DFT results

## cubic Rh in Fm-3m, in tension along [211], other stresses relaxed
r2SCAN results
remark: not checked against measurements; run without spin, though a magnetic state lies lower at the highest stress; approximate; only a few wavevectors were tested
ideal strength (true stress, limited by phonon instability): 24.1 GPa
tensile engineering strain at first instability: 7.9 %

## cubic TaC in Fm-3m, in shear on (111) along [11-2], other stresses relaxed
r2SCAN results
remark: not checked against measurements; approximate; only a few wavevectors were tested
ideal strength (true stress, limited by phonon instability): 26.0 GPa
engineering shear strain γ at first instability: 10.6 %

## PtAl2 in Fm-3m, fluorite-type structure, in uniaxial strain normal to (100), lateral lattice held
r2SCAN results
remark: not checked against measurements; approximate; only a few wavevectors were tested
ideal strength (true stress, limited by phonon instability): 26.3 GPa
tensile engineering strain at first instability: 24.1 %

## cubic Mo3Si in Pm-3n, Cr3Si-type structure, in shear on (011) along [100], other stresses relaxed
r2SCAN results
remark: not checked against measurements; approximate; only a few wavevectors were tested
ideal strength (true stress, limited by phonon instability): 23.8 GPa
engineering shear strain γ at first instability: 27.0 %

## cubic ZrN in Fm-3m, under a constant hydrostatic tension of 2 GPa, in tension along [100], other stresses relaxed, stress and strain counted from the hydrostatic state
r2SCAN results
remark: not checked against measurements; approximate; only a few wavevectors were tested
ideal strength (true stress, limited by phonon instability): 27.0 GPa
tensile engineering strain at first instability: 9.5 %

## hexagonal Co in P63/mmc, under a constant hydrostatic pressure of 8 GPa, in tension along [0001], other stresses relaxed, stress and strain counted from the hydrostatic state
PBEsol results
remark: not checked against measurements; approximate; only a few wavevectors were tested
ideal strength (true stress, limited by phonon instability): 35.9 GPa
tensile engineering strain at first instability: 11.2 %